Task: estimate the HSE06 result for the O–vacancy complex (O_N–V_N) in beta-silicon nitride (charge -1, spin 1/2, on the N site with 3 Si at a mean 1.73 Å and the N site with 3 Si at a mean 1.74 Å, about Cs symmetry, nucleus: N with 3 Si at 1.72 to 1.90 Å, 1.9 Å from the atom with the most spin, mean of 2 alike).
Answer: nitrogen-14 hyperfine interaction tensor eigenvalue closest to zero 2.15 MHz, intermediate-magnitude principal value of the ¹⁴N hyperfine tensor 2.42 MHz, A(¹⁴N) principal value (largest in magnitude) 7.69 MHz and core-polarization contribution to the ¹⁴N isotropic hyperfine coupling constant -1.50 MHz

Q: What does HSE06 give for a gallium–nitrogen divacancy (V_Ga–V_N) in gallium nitride (GaN) (charge +1, spin 1/2, about C1 symmetry, nucleus: N with 3 Ga at 1.85 to 1.87 Å, 3.45 Å from the atom with the most spin, mean of 2 alike)?
A: The nitrogen-14 hyperfine interaction tensor eigenvalue closest to zero is 2.52 MHz, the intermediate-magnitude principal value of the ¹⁴N hyperfine tensor is 2.55 MHz, the A(¹⁴N) principal value (largest in magnitude) is 7.39 MHz and the core-polarization contribution to the ¹⁴N isotropic hyperfine coupling constant is -1.53 MHz.